Computed values

transition-state theory on r2SCAN+rVV10 run on methylated amorphous SiO2 (a model of SiOCH), with 2.8 Si-CH3 and 1.4 OH per nm², tricarbonyl(1,3-cyclohexadiene)ruthenium adsorbed on a full inhibitor layer of acetic acid (bound by AcOH + OH* → C2H3O2* + H2O; 0.7 per nm²), 1.45 nm² cell, gas at 10 Pa (remark: not checked against measurements; one patch of a glass that a learned potential made; the slab may have a lower form; with estimated vibrations) finished: log10 of the equilibrium fractional coverage by the intact molecule, ignoring reactions (250 °C) = -9.3